Computed values

When Mn2Pd2Pt [Immm] is calculated with r2SCAN, the V$_{zz}$(Pt) is 12.8 ×10²¹ V/m² and the EFG asymmetry parameter η at the Pt site is 0.63.

We ran r2SCAN on tetragonal TaNiRhPt intermetallic [I-4m2, tetragonal] and found that its V$_{zz}$(Pt) is 8.28 ×10²¹ V/m² and its EFG asymmetry parameter η at the Pt site is 0.00.